## 4H-SiC(1-100) with an overlayer of SiO<sub>2</sub>, Si atom (bonded to 4 O at 1.59 to 1.65 Å; 3.3 Å from the defect's centre; 2.0 Å into the amorphous SiO2 from the interface) at a Si dangling bond (backed by three C) (charge 0; spin moment 1 μB; 0.4 Å into the 4H-SiC from the interface) in a stack
PBEsol ΔSCF on HSE06 geometries results
remark: atoms' shifts narrowly missed their lab check; one small model of the interface; the mean of any spin-split line; the frozen core made Si's shifts 12% too large in test molecules
E<sub>B</sub>(Si 2p, with defect) − E<sub>B</sub>(Si 2p, same atom without defect): -0.03 eV

## HfO<sub>2</sub>/SiO<sub>2</sub> gate stack on Si<sub>0.75</sub>Ge<sub>0.25</sub>(001) biaxially strained to Si, Si atom (bonded to 3 Si at 2.30 to 2.33 Å; 2.6 Å from the defect's centre; 4.6 Å into the Si0.75Ge0.25 from the Si0.75Ge0.25/SiO2 interface at the channel's upper face) at C on Si's site with added H (charge -1; 3.0 Å into the Si0.75Ge0.25 from the Si0.75Ge0.25/SiO2 interface at the channel's upper face) in a stack
PBEsol ΔSCF on HSE06 geometries results
remark: atoms' shifts narrowly missed their lab check; one small model of the interface; the alloy is an ordered stand-in; the frozen core made Si's shifts 12% too large in test molecules
E<sub>B</sub>(Si 2p, with defect) − E<sub>B</sub>(Si 2p, same atom without defect): -1.31 eV
initial-state Si 2p binding energy shift relative to the same atom in the defect-free structure: -1.37 eV
final-state (screening) contribution to the Si 2p binding energy shift relative to the same atom in the defect-free structure: 0.06 eV

## Si(001) with an overlayer of Si<sub>4</sub>O<sub>5</sub>N<sub>2</sub>, Si atom (bonded to 1 H at 1.50 Å and 3 Si at 2.36 to 2.43 Å; bonded to the added H; 0.8 Å into the Si from the interface) at an O vacancy with added H (charge +1; 0.1 Å into the Si from the interface) in a stack
HSE06 ΔSCF results
remark: atoms' shifts narrowly missed their lab check; one small model of the interface; the frozen core made Si's shifts 12% too large in test molecules
Si 2p CLS vs. the average BE inside defect-free Si: 0.76 eV

## SiO2 on Si3N4, added Si atom (bonded to 4 N at 1.71 to 1.80 Å; 6.8 Å into the amorphous Si3N4 from the interface) at interstitial Si (charge +2; 6.8 Å into the amorphous Si3N4 from the interface) in a stack
PBEsol ΔSCF on HSE06 geometries results
remark: atoms' shifts narrowly missed their lab check; one small model of the interface; includes a wider rearrangement of the stack; a bond of the stack has broken; the frozen core made Si's shifts 12% too large in test molecules; not converged with the cell's size
Si 2p core-electron binding energy shift (ΔCEBE), zeroed at the interior average of the amorphous Si<sub>3</sub>N<sub>4</sub> film without the defect: 1.01 eV
initial-state component of the Si 2p binding-energy shift, referenced to the average peak position inside the pristine a-Si<sub>3</sub>N<sub>4</sub>: 1.03 eV